Calculated properties

At the r²SCAN level, a Ga atom (bonded to 5 O; 4.00 Å from the defect) at an O vacancy holding one H (charge +1; as H on metal; the missing O was bonded to 1 Ga and 3 Zn; nearest metals Zn at 1.8 Å, Zn at 1.9 Å, Zn at 2.6 Å, Ga at 3.0 Å and In at 3.4 Å) in amorphous InGaZnO$_{4}$ (remark: not checked against measurements; a learned potential made the glass; without the cell's charged background, about 0.2 eV higher per unit of positive charge; with the core hole its sign may differ) shows a Ga 1s binding energy shift in the initial-state approximation, relative to the Ga mean in the pristine film of 0.08 eV and a Ga 1s binding energy shift without final-state effects, relative to the same atom in the absence of the defect of -0.03 eV.